According to HSE06+D3(BJ), TaSnSSe3 in P3m1 (+4.5% shear, axes [11-20] and [1-100]) has an average DOS within approximately ±0.2 eV of the Fermi level of 0.265 states/eV per atom, a strain energy of 7.146 meV atom⁻¹ and a shear stress τ of 2.457 GPa.
At the optB86b-vdW level, rock-salt tin antimonide shows an average DOS within approximately ±0.2 eV of the Fermi level of 0.462 states/eV per atom and an average vF of 13.24 10⁵ m/s.
At the GAM level, KRhF6 in R-3 shows an average DOS within approximately ±0.2 eV of the Fermi level of 0.849 states/eV per atom, a spin polarisation near the Fermi level of -100 % and a largest on-site spin moment of 1.188 μ_B.
According to r²SCAN, Ni2CuIn in P4/mmm has an average DOS within approximately ±0.2 eV of the Fermi level of 0.338 states/eV per atom, a Drude plasma energy ħω_p averaged over directions of 4.517 eV, a ħω_p,ab of 3.858 eV, a c-axis Drude plasma frequency of 5.608 eV, a product of resistivity and electron mean free path, averaged over directions of 15.60 10⁻¹⁶ Ω m² and a ρλ perpendicular to the c-axis of 20.57 10⁻¹⁶ Ω m².
According to optB86b-vdW, Ag2HgSiSe3Te in Cm ((001) biaxial strain, ε = +0.75%) has an average DOS within approximately ±0.2 eV of the Fermi level of 0.070 states/eV per atom.
At the LDA level, CsVTe2 in C2/c shows an average DOS within approximately ±0.2 eV of the Fermi level of 0.835 states/eV per atom, a spin polarisation near the Fermi level of 92.41 % and a largest on-site spin moment of 2.073 μ_B.
According to OFR2, D022 TaAl3 in I4/mmm has an average DOS within approximately ±0.2 eV of the Fermi level of 0.160 states/eV per atom and an average vF of 3.234 10⁵ m/s.
At the HSEsol level, Li2AgAs in P63/mmc shows an average DOS within approximately ±0.2 eV of the Fermi level of 0.043 states/eV per atom.
According to GGA-PBEsol, Pb2Ge3C in Cm has an average DOS within approximately ±0.2 eV of the Fermi level of 0.150 states/eV per atom, a Hill-averaged shear modulus GH of 30.57 GPa, an aggregate Young's modulus Y (VRH) of 78.35 GPa, an isotropic Poisson ratio (VRH) of 0.281, a longitudinal sound speed in the polycrystalline material of 3.661 km/s and a S-wave velocity of the polycrystalline material of 2.019 km/s.
At the SCAN level, ZrNiCuAl in F-43m shows an average DOS within approximately ±0.2 eV of the Fermi level of 0.425 states/eV per atom and an average vF of 3.977 10⁵ m/s.
At the SOGGA11 level, MgTiPtCu in F-43m shows an average DOS within approximately ±0.2 eV of the Fermi level of 0.831 states/eV per atom, an average vF of 3.050 10⁵ m/s, a Hill-averaged shear modulus GH of 48.03 GPa, an aggregate Young's modulus Y (VRH) of 128.3 GPa, a C11 of 160.3 GPa and a C12 of 114.9 GPa.
According to MS1, VNb2 in Cmmm has an average DOS within approximately ±0.2 eV of the Fermi level of 1.573 states/eV per atom.
According to rVV10, PtCd5 in P-6m2 has an average DOS within approximately ±0.2 eV of the Fermi level of 0.368 states/eV per atom.
At the optB88-vdW level, CrB-type YGe shows an average DOS within approximately ±0.2 eV of the Fermi level of 0.530 states/eV per atom and an average vF of 4.405 10⁵ m/s.
At the MS2 level, C11b Cr2Al ((110) biaxial strain, ε = +0.8%) shows an average DOS within approximately ±0.2 eV of the Fermi level of 0.699 states/eV per atom, an average vF of 3.350 10⁵ m/s, a strain energy of 1.919 meV atom⁻¹ and a mean biaxial stress (tension positive) of 3.139 GPa.
At the HSE06 level, ZrZnNi4 in F-43m (at a pressure of 2.5 GPa) shows an average DOS within approximately ±0.2 eV of the Fermi level of 0.440 states/eV per atom.